Calculated properties

Within HISS, a beryllium-for-silicon substitution (Be<sub>Si</sub>) in 4H-carborundum (on the hexagonal site of Si, net spin 1 μB at charge -1 and 0 μB at charge -2) (remark: such values missed their lab check) is found to have a vertical emission energy if radiative (electron capture at charge -1) of 1.31 eV, a vertical photoionization energy (electron release from charge -2) of 2.93 eV, a vertical emission energy if radiative (hole capture at charge -2) of 0.75 eV and a vertical photoionization energy (hole release from charge -1) of 2.37 eV.
Within HSE06 on r2SCAN+rVV10 geometries, an antiparallel bilayer of WSe2 in AbA CbC stacking (sites lettered from the bottom, anions in capitals) (remark: not checked against measurements) is found to have a computed band gap of 2.00 eV.
An oxygen interstitial complexed with a substitutional arsenic impurity (O<sub>i</sub>–As<sub>Si</sub>) in elemental silicon (Si) (charge +1, atom: Si with 1 O at 1.60 Å, 2 Si at 2.33 Å and 1 As at 2.39 Å, 1.6 Å from the defect) was studied in PBEsol ΔSCF on r2SCAN geometries (remark: such values missed their lab check; one k-point can split like atoms by about 0.3 eV; the frozen core may make Si's shifts 10 to 20% too large), where its core-level Si 2p binding-energy shift (relative to the perfect crystal) equals 1.26 eV.
Within DD-PBE0, O-vacancy defect in a-InGaZnO<sub>4</sub> cooled at 3 K ps⁻¹ (Fermi level at the conduction band minimum, against ½O2) (remark: a learned potential made the glass; not checked against measurements; some of its traps are shallow in r2SCAN, and may ionise in a larger cell) is found to have a standard deviation over sites of the formation energy (charge 0) of 0.42 eV.
the gas-phase ion-pair formation e⁻ + OsMe3 → OsMe2⁺ + CH3⁻ + e⁻ was studied in ωB97M-V//ωB97X-D3(BJ) (remark: not checked against measurements), where its thermochemical threshold energy at 0 K equals 10.04 eV.
Within ωB97X-D3(BJ), gaseous HfH2Cl2⁻ (doublet, anion of: dichlorodihydridohafnium) is found to have a zero-point energy of 0.337 eV, a lowest harmonic wavenumber of 47 cm-1 and a highest harmonic wavenumber of 1580 cm-1.
the gas-phase reaction TiCp2Cl2 + HF → TiCpFCl2 + CpH was studied in PBE0-D3(BJ) (remark: not checked against measurements), where its reaction enthalpy at 298 K equals -43.8 kJ/mol and its reaction entropy at 298 K and 1 bar equals 54 J/(mol K).
Within r2SCAN+rVV10 on r2SCAN geometries, an extra Co atom in hydrogenated amorphous silicon nitride (SiN:H) with 20% H (charge +1, Fermi level at mid-gap, mean over cells' lowest sites) (remark: not checked against measurements; the glass is a bond-switching model; the glass settled further in some cells) is found to have a solution energy (against bulk Co) of 1.70 eV and a solution energy (against a free Co atom) of -3.19 eV.
An ordered monolayer of the phosphonic acid C8H19O3P (R-PO(OH)2 → RPO3* + H2, R = octyl) on bare (100) surface of TiN (4.48 molecules per nm², 2 per cell) was studied in rev-vdW-DF2 (remark: this kind of calculation missed its lab check; such changes were mostly too negative), where its change in work function on coating equals 1.80 eV.
Within ωB97M(2)//PBE0-D3(BJ), gaseous ReI5 is found to have an energy of the broken-symmetry singlet relative to the triplet of 22.9 kJ/mol.
crystalline InGaZnO<sub>4</sub> (R3m) at a substitutional Al doping level of 1.4×10²¹/cm³ (Zn-site fraction 11.1%) (crystal with Ga and Zn in separate layers, periodic array of neutral dopants, at the undoped r2SCAN lattice, no spin-orbit coupling) was studied in HSE06 on r2SCAN geometries (remark: this method missed its lab check), where its Fermi level above the valence band edge equals 4.301 eV, its rise of the absorption edge equals 1.318 eV, its optical effective mass of the electrons equals 0.446 m_e and its unscreened plasma energy equals 2.05 eV.
Within rev-vdW-DF2, adsorbed MoF<sub>6</sub> on β-phase Mo<sub>2</sub>N(001) with a mixed Mo–N termination (remark: this method missed its lab check on binding energies) is found to have a harmonic free energy of adsorption at 10 Pa (200 °C) of -2.57 eV, a harmonic free energy of adsorption at 10 Pa (300 °C) of -2.31 eV and a harmonic free energy of adsorption at 10 Pa (400 °C) of -2.06 eV.
The etch step (*O)2SiF2 + HCl(g) + NH3(g) → (*O)SiClF2 + *OH + NH3(g) (HCl breaking the Si-O back bond, with NH3 as the proton's relay; once the site has reacted with 1 HF) on amorphous SiO<sub>2</sub> surface with a coverage of 4.1 OH/nm² (at the Si that starts bonded to F at 1.57, F at 1.58, O at 1.60 and O at 1.61 Å, whose 1.61 Å bond breaks, 1.45 nm² cell) was studied in r2SCAN+rVV10 (remark: one patch of a glass that a learned potential made; one site of one small amorphous model; the surface is metastable, as it has a lower form), where its computed gap of the thin slab with its surface states (before the step) equals 6.33 eV and its computed gap of the thin slab with its surface states (after the step, with any gaseous product gone) equals 6.41 eV.
Al(iPr-amd)I2 on the Al/Co-terminated CoAl(110) surface (iPr-amd: N,N'-diisopropylacetamidinate) was studied in optB88-vdW//rev-vdW-DF2 (remark: the same calculation in rev-vdW-DF2 missed its lab check; an adsorbate has partly split), where its adsorption energy (negative if bound) equals -3.50 eV and its formation energy (against Al(s), CH4(g), NH3(g), HI(g) and H2(g)) equals -0.61 eV.
Within G0W0@r2SCAN + r2SCAN relaxation energies, a tantalum-for-aluminum substitution (Ta<sub>Al</sub>) in Al<sub>7</sub>BN<sub>8</sub> (Cm) (an ordered alloy, on the 4b site with 4 N neighbours at a mean 1.90 Å) (remark: spin-orbit coupling matters here, and is left out; less sure for a partly filled d or f shell; the host's gap may be too narrow; not converged with the cell's size; not checked against measurements) is found to have a transition level above valence band (+2/+1) of 3.54 eV, a transition level above valence band (+1/0) of 3.83 eV and a transition level above valence band (0/-1) of 4.59 eV.
Within r2SCAN+rVV10, a free-standing (011) film of 8 cation layers cut from polar orthorhombic (Pca21) HfO2 (polar axis c, with 5 H2O taken up on each face per 37 Å² cell) (remark: not checked against measurements) is found to have a mean cation Bader charge in cation layer 1 (counted from the polarization's positive face) of 2.66 e, a mean cation Bader charge in cation layer 2 (counted from the polarization's positive face) of 2.67 e, a mean cation Bader charge in cation layer 3 (counted from the polarization's positive face) of 2.66 e, a mean cation Bader charge in cation layer 4 (counted from the polarization's positive face) of 2.66 e, a mean cation Bader charge in cation layer 5 (counted from the polarization's positive face) of 2.66 e and a mean cation Bader charge in cation layer 6 (counted from the polarization's positive face) of 2.66 e.
Within r2SCAN ΔSCF on r2SCAN+rVV10 geometries, a surface Mo atom (bonded to 10 Mo, and to F and N of the adsorbate; 0.1 Å above the adsorbate-free surface's top heavy atom) beside reacted NF3 (split into N (on Mo) and 3 × F (on Mo)) on bare Mo(110) surface (coverage 0.89 per nm²) (remark: its lab check passed, but had no case like this; other products may be lower) is found to have a core-level Mo 3d5/2 binding energy (from the Fermi level, calibrated to one measured line) of 228.00 eV, a core-level Mo 3d5/2 binding-energy shift (relative to the substrate's own line) of 0.10 eV, an initial-state part of the Mo 3d5/2 shift (relative to the substrate's own line) of 0.33 eV and a final-state (screening) part of the Mo 3d5/2 shift (relative to the substrate's own line) of -0.23 eV.
F_O in amorphous In-Ga-Zn-O (In:Ga:Zn = 1:4:1) (at an O site originally bonded to Ga at 1.90 Å, Ga at 1.90 Å, Ga at 1.92 Å) was studied in HISS (remark: a learned potential made the glass; not checked against measurements; one site in one model; may include the glass's own relaxation; includes a lasting rearrangement of the glass), where its transition level below conduction band (+1/-1) equals 0.10 eV.
Within harmonic transition-state theory on rev-vdW-DF2, the surface reaction NH<sub>2</sub>NH(a) → NHNH(a) + H(a) on the N termination of ε-TaN(10-11) (remark: this method missed its lab check on barriers) is found to have a log10 of the forward rate constant in s⁻¹ (200 °C) of 9.1, a log10 of the forward rate constant in s⁻¹ (300 °C) of 9.8, a log10 of the forward rate constant in s⁻¹ (400 °C) of 10.2 and a log10 of the backward rate constant in s⁻¹ (300 °C, per site at unit coverages) of -5.3.
Within PBE0-D3(BJ)/SMD//B3LYP-D4, the combined attack of HF(aq) and H<sub>3</sub>O⁺(aq) that cleaves the Si–N bond in silicon nitride modeled as the cluster Si(OH)<sub>3</sub>-NHSiF<sub>3</sub> (3 further explicit waters, etchant at 1 mol/L, its parts already together, associative path) (remark: this method missed its lab check) is found to have a Gibbs energy of the fourth transition state relative to the separated reactants (Si-N breaks and H transfer, 25 °C) of 27.9 kJ/mol and a Gibbs energy of the product complex relative to the separated reactants (25 °C) of -27.8 kJ/mol.
the electron-impact fragmentation of IrH<sub>2</sub>F<sub>2</sub> gas into the cation IrH<sub>2</sub>F⁺ and the atomic anion F⁻ was studied in ωB97M-V//ωB97X-D3(BJ) (remark: not checked against measurements), where its thermochemical threshold energy at 0 K equals 10.28 eV.
Within DD-PBE0 on r2SCAN+rVV10 geometries, B/F co-substituted rutile TiO<sub>2</sub> (1 Ti-site B and 1 O-site F per 8 f.u.) (lowest arrangement found, stress-free, space group P1) (remark: not checked against measurements) is found to have a computed band gap of 3.63 eV.
the I adatom on the Al-terminated (110) surface of γ-TiAl was studied in detailed balance with unit sticking on r2SCAN+rVV10//rev-vdW-DF2 (remark: the same calculation in rev-vdW-DF2 missed its lab check on binding energies; the slab's lower magnetic state isn't used), where its log10 of the desorption rate constant in s⁻¹ (200 °C) equals -13.4, its log10 of the desorption rate constant in s⁻¹ (300 °C) equals -8.7 and its log10 of the desorption rate constant in s⁻¹ (400 °C) equals -5.4.
A top In atom (originally bonded to 3 O and 3 F) carrying 1 H (the surface has 1 F fewer) on fluorinated bixbyite In<sub>2</sub>O<sub>3</sub>(111), F areal density 3.4 × 10¹⁴ cm⁻² (1.78 nm² cell) was studied in r2SCAN+rVV10 (remark: a state may be metastable), where its Bader charge of the In atom equals 1.89 e, its outward displacement of the In atom equals 0.09 Å, its length of the In atom's shortest bond to the surface equals 2.13 Å and its number of the In atom's remaining bonds to the surface equals 5.
Glide on (10-10) with slip vector 1/3[-12-10] in zinc monoxide (ZnO) (P6<sub>3</sub>mc) (between atomic planes 1.87 Å apart, with 10×10²⁰ free electrons per cm³) was studied in LDA on r2SCAN geometries (remark: not checked against measurements), where its unstable stacking fault energy (relaxed only along the normal) equals 1130 mJ/m².
gaseous WCl4(NEtMe) (name: tetrachloro(ethylmethylamido)tungsten) was studied in ωB97M-V//ωB97X-D3(BJ) (remark: not checked against measurements), where its adiabatic electron affinity equals 2.97 eV.
Within r2SCAN meta-GGA, tetragonal (P42/nmc) HfO2 with Fe on 18.8% of the cation sites and compensating vacancies on 4.69% of the O sites (stress-free, one quasi-random Hf26Fe6O61 cell) (remark: the same calculation in r2SCAN+rVV10 missed its lab check; the tetragonal cell is distorted, and is tetragonal only on average) is found to have an energy relative to the polar Pca21 phase of -17.7 meV per formula unit.
The etch step (*Ge)3GeF + HF(g) + HF(g) → (*Ge)2GeF2 + *GeH + HF(g) (HF breaking the Ge-Ge back bond, with a second HF as the proton's relay) on H-covered Ge(111) with one adatom bound to each topmost Ge (1.25 nm² cell) was studied in HSE06-D3(BJ)//r2SCAN+rVV10 (remark: its k-points omit Γ, so the gap may be too wide), where its computed gap of the thin slab with its surface states (before the step) equals 1.82 eV, its highest occupied level of the slab (before the step, relative to vacuum) equals -5.18 eV, its lowest unoccupied level of the slab (before the step, relative to vacuum) equals -3.36 eV, its computed gap of the thin slab with its surface states (at the transition state) equals 1.63 eV, its computed gap of the thin slab with its surface states (after the step, with any gaseous product gone) equals 1.89 eV and its highest occupied level of the slab (after the step, with any gaseous product gone, relative to vacuum) equals -5.39 eV.
An In atom (bonded to 6 O; 3.91 Å from the defect) at an O vacancy (charge 0; the missing O was bonded to 1 In, 1 Ga and 1 Zn; nearest metals Ga at 1.4 Å, In at 1.8 Å, Zn at 2.0 Å, In at 3.6 Å and In at 3.8 Å) in In-Ga-Zn oxide (amorphous, 2:1:1 metal atomic ratio) was studied in r2SCAN meta-GGA (remark: such values missed their lab check, which had only other elements; a learned potential made the glass), where its quadrupole coupling C_Q of ¹¹⁵In equals -108 MHz and its field-gradient asymmetry η equals 0.88.
Cu2As (P4/nmm) was studied in r2SCAN+SOC (remark: not checked against measurements), where its product ρλ of resistivity and mean free path (constant mean free path, along a) equals 9.48 ×10⁻¹⁶ Ω m², its product ρλ of resistivity and mean free path (constant mean free path, along c) equals 13.1 ×10⁻¹⁶ Ω m² and its product ρλ of resistivity and mean free path (constant mean free path, averaged over directions) equals 10.4 ×10⁻¹⁶ Ω m².
C5H4Et adsorbed on Rh(111) (1.01 nm² cell) was studied in rev-vdW-DF2 (remark: not checked against measurements; a forced packing, past saturation), where its mean formation energy per adsorbate (4.0 per nm², against CH4(g) and H2(g)) equals 5.87 eV.
A Zn atom (neighbours O at 1.93, 1.94 and 2.12 Å; nearest metal In at 2.98 Å; 1.89 Å from the defect) at an O vacancy (charge +1; the missing O was bonded to 2 In, 1 Ga and 1 Zn; nearest metals Ga at 1.8 Å, Zn at 1.9 Å, In at 2.7 Å, In at 2.8 Å and Zn at 3.3 Å) in In-Ga-Zn oxide (amorphous, 2:1:2 metal atomic ratio) was studied in r2SCAN meta-GGA (remark: a learned potential made the glass; this form is never the stable one in HSE06), where its net s spin on the atom (in its PAW sphere) equals 0.049 electrons, its net p spin on the atom (in its PAW sphere) equals 0.045 electrons and its net d spin on the atom (in its PAW sphere) equals 0.003 electrons.